Simulation summary

| Compound | Space group | Case | Functional | Remark | Hole effective mass (harmonic mean over directions) [m₀] |
|---|---|---|---|---|---|
| orthorhombic GaAlPSb | I212121 | [100], [001] shear strain component = +5.4% | WC | doubtful: the gap is so narrow that the bands may be inverted | 0.127 |